{"formula": "aqueous equilibrium [MoO3(H2SiO4)]²⁻ + H4SiO4 + H2O ⇌ [MoO3(H3SiO4)2(H2O)]²⁻", "case": "ligand, in any protonation state: silicate", "xc": "ωB97M-V/SMD//B3LYP-D4 with no outer waters", "remark": "not checked against measurements, and ωB97M-V/SMD's mean absolute error on binding constants is 8.1 log units", "log10 of the equilibrium constant at 25 °C": -2.4, "standard Gibbs energy of reaction at 25 °C [kJ/mol]": 13.5}
{"formula": "the aqueous equilibrium [MoO3(OH)]⁻ + C6H8O7 ⇌ [MoO2(C6H6O7)(OH)]⁻ + H2O", "case": "ligand, in any protonation state: citrate", "xc": "ωB97M-V/C-PCM//B3LYP-D4 with no outer waters", "remark": "not checked against measurements, and ωB97M-V/SMD's mean absolute error on binding constants is 8.1 log units", "log10 of the equilibrium constant at 25 °C": 9.1}
{"formula": "[MoO₄]²⁻(aq) + C₉H₇NO(aq) ⇌ [MoO₃(C₉H₆NO)(OH)]²⁻(aq)", "case": "ligand, in any protonation state: 8-hydroxyquinolinate", "xc": "r2SCAN-D4/SMD//B3LYP-D4 with 12 explicit outer waters", "remark": "not checked against measurements, and ωB97M-V/SMD's mean absolute error on binding constants is 1.8 log units", "log10 of the equilibrium constant at 25 °C": -0.9}
{"formula": "[SnCl₂(OH)₂(H₂O)₂](aq) + H⁺(aq) + Cl⁻(aq) = [SnCl₃(OH)(H₂O)₂](aq) + H₂O", "xc": "r2SCAN-D4/SMD//B3LYP-D4 with no outer waters and a literature proton hydration energy", "remark": "not checked against measurements, and ωB97M-V/SMD's mean absolute error on binding constants is 8.1 log units", "log10 of the equilibrium constant at 25 °C": 9.9}